We ran HISS on Cu2PtMn in P4/mmm (under 10 GPa pressure) and found that its density of states within about 0.2 eV of the Fermi level is 0.143 states/eV per atom, its spin polarisation near the Fermi level is -5.59 % and its largest spin moment on one atom is 4.368 μB.